crystal & symmetry & functional & result \\
\hline
CsSr2GaO4 & #63 & DFT (r2SCAN) & energy above hull 43 meV/atom; cohesive energy 4.75 eV/atom; density 5.13 g/cm³ \\
Pt13B2 & #2 & DFT (r2SCAN) & resistivity times mean free path along worst axis 8.38 ×10⁻¹⁶ Ω m² \\